Simulation summary

crystal  case  theory  remark  result
180°-twisted heterobilayer of SnSe2 atop ZrSe2 sliding from the stacking sequence AbC AcB to AbC BaC  sites lettered from the bottom, anions in capitals, strained to a common lattice  optB86b-vdW  not checked against measurements  lattice parameter a 3.796 Å; change in the electrostatic potential jump, upper minus lower vacuum -133.8 mV; 2D ferroelectric polarization (half the magnitude of the out-of-plane dipole change per area on switching) 0.592 pC/m
a 4-layer stack of MoS2 in AbA BcB CbC BaB stacking  sites lettered from the bottom, anions in capitals  LDA  not checked against measurements  cell parameter a (kept at the isolated-layer value) 3.120 Å; potential step (top vacuum minus bottom vacuum) -167.3 mV; out-of-plane 2D polarization (positive upward) -1.481 pC/m
5-layer stack of WSe2 in AbA BcB CaC AbA CaC stacking  sites lettered from the bottom, anions in capitals  optB86b-vdW  not checked against measurements  cell parameter a (kept at the isolated-layer value) 3.297 Å; areal binding energy per interlayer interface 24.84 meV/Å^2; potential step (top vacuum minus bottom vacuum) -101.9 mV; out-of-plane 2D polarization (positive upward) -0.902 pC/m
3-layer GaSe with AbbA BccB CaaC stacking  sites lettered from the bottom, anions in capitals  LDA  not checked against measurements  cell parameter a (kept at the isolated-layer value) 3.706 Å; potential step (top vacuum minus bottom vacuum) -60.9 mV; out-of-plane 2D polarization (positive upward) -0.539 pC/m
stack of MoS2, MoS2 and WS2 (bottom to top) in AbA BcB AbA stacking  sites lettered from the bottom, anions in capitals, strained to a common lattice  optB86b-vdW  not checked against measurements  lattice parameter a 3.164 Å; areal binding energy per interlayer interface 25.19 meV/Å^2; potential step (top vacuum minus bottom vacuum) 33.9 mV; out-of-plane 2D polarization (positive upward) 0.300 pC/m
an antiparallel bilayer of HfS2 sliding from AbC AcB to AbC BaC stacking  under a vertical pressure of 2 GPa, sites lettered from the bottom, anions in capitals  LDA  not checked against measurements  cell parameter a (kept at the isolated-layer value) 3.564 Å; change in the electrostatic potential jump, upper minus lower vacuum -144.4 mV; 2D ferroelectric polarization (half the magnitude of the out-of-plane dipole change per area on switching) 0.639 pC/m; barrier height along the sliding path 21.17 meV per unit cell; sliding barrier per area ΔE/A 1.924 meV/Å^2; ideal interlayer shear strength 471 MPa
a parallel bilayer of MoSe2 sliding from AbA BcB to AbA CaC stacking  sites lettered from the bottom, anions in capitals  rev-vdW-DF2  not checked against measurements  cell parameter a (kept at the isolated-layer value) 3.294 Å; change in the electrostatic potential jump, upper minus lower vacuum 109.0 mV; 2D ferroelectric polarization (half the magnitude of the out-of-plane dipole change per area on switching) 0.483 pC/m; 2D elastic tensor component C11 of one layer 115.6 N/m; 2D elastic tensor component C12 of one layer 25.0 N/m
parallel bilayer of boron phosphide on MoS2 sliding from AbA Bc to AbA Ca stacking  sites lettered from the bottom, anions in capitals, strained to a common lattice  rev-vdW-DF2  not checked against measurements  lattice parameter a 3.188 Å